Calculated properties

crystal  space group  method  calculated band gap [eV]
CrNiAg2  P4mm  r2SCAN meta-GGA  0.00
RuB3  I4/mmm  r2SCAN meta-GGA  0.00
Nb3Ge5  Immm  r2SCAN meta-GGA  0.00
AlSbF8  C2/m  HSE06 hybrid DFT  6.94